Calculated properties

With rev-vdW-DF2 on r2SCAN+rVV10 geometries, we obtain for one hafnium atom on free-standing graphene with a double vacancy whose 4 edge atoms are replaced by oxygen (remark: the same calculation in r2SCAN+rVV10 missed its lab check) a saddle-point energy for permeation relative to the free atom of -4.38 eV and an energy of the penetration transition state referenced to the adatom on the pristine sheet of -2.77 eV.